Calculated properties

r2SCAN predicts that an O atom (bonded to 2 In, 1 Ga and 1 Zn; 3.40 Å from the defect) at interstitial H (charge -1; as a hydroxyl; nearest metals In at 2.6 Å, Zn at 2.6 Å, Zn at 2.6 Å, In at 2.7 Å and In at 2.8 Å) in amorphous In-Ga-Zn oxide (In:Ga:Zn = 2:1:2) (remark: such values missed their lab check; a learned potential made the glass; it may ionize in a larger cell; metals trap two of the electrons, and in HSE06 such forms are almost never as stable as charge +1) has a C_Q (e²qQ/h) of ¹⁷O of 1.49 MHz and a quadrupolar asymmetry of 0.48.